DFT results

## perovskite-type BaTiO3 in which calcium replaces 6 of the barium atoms and hafnium replaces 6 of the titanium atoms in 8 formula units, one special quasirandom structure, stress-free
LDA results
remark: not checked against measurements; the perovskite cell's tilts and polarity may come from its cation order
energy measured from the phase-separated perovskites 0.25 BaTiO3 + 0.75 CaHfO3: 151.7 meV per formula unit